Cr2Ta2TiHf (space group C2/m, monoclinic) by r2SCAN+rVV10 (remark: doubtful: it includes the strain energy of another functional's geometry) -> mixing enthalpy with respect to Imma TiTaCr and Imma HfTaCr 13.29 meV per atom
Hf3TiTa4Cr4 (space group P2/m) by r2SCAN+rVV10 (remark: doubtful: it includes the strain energy of another functional's geometry) -> mixing enthalpy with respect to Imma TiTaCr and Imma HfTaCr 5.884 meV per atom